- WNi6Ga in #123, indium replacing gallium, 1 in 4: PET-OMat-S (machine-learned potential) substitution energy E_sub 0.92 eV